Simulation summary

TASK on r²SCAN geometries run on substitutionally In-doped Zn₂SnO₄ (P₄₁₂₂) (6.25% of Zn sites, 1.5×10²¹ cm⁻³), periodic array of neutral dopants, site beside 6 O, at the undoped r2SCAN lattice, site symmetry 2, no spin-orbit coupling (remark: not checked against measurements; another form is close in energy, and other methods may prefer it) finished: rigid-band Fermi level above the CBM of the pristine host at the same electron density = 1.286 eV, rigid-band density of states at the Fermi level of the undoped host at the same electron concentration = 2.3e+21 per eV per cm³
HSE06 on r²SCAN geometries run on BP (F-43m) with 3.12% of the B atoms replaced by Ge (1.3×10²¹ cm⁻³), periodic array of neutral dopants, at the undoped r2SCAN lattice, no spin-orbit coupling (remark: not checked against measurements) finished: rigid-band Fermi level above the CBM of the pristine host at the same electron density = 0.310 eV, rigid-band density of states at the Fermi level of the undoped host at the same electron concentration = 6.9e+21 per eV per cm³